Simulation summary

PET-OMAD-S (machine-learned potential) predicts that Bi_Te (site 2 of 4) in ordered HgSe0.125Te0.875 (P-42m) (1 in 14) has a substitutional energy of 1.03 eV. r²SCAN gives the (001) Au5Ag6Ga surface (Immm) (6.0 Å film) (remark: doubtful) a mean density of states in a window of roughly ±0.2 eV centred on E_F of 0.373 states/eV per atom.